r2SCAN on HSE06 geometries gives zinc-site iridium (Ir_Zn) in zinc oxide (ZnO) (charge 0, spin 3/2, about C3v symmetry, nucleus: Zn with 4 O at 1.97 Å, 3.31 Å from the atom with the most spin, mean of 3 alike) a quadrupole coupling eQVzz/h of ⁶⁷Zn of 3.76 MHz and a net spin on the atom (in its Voronoi cell) of 0.005 electrons.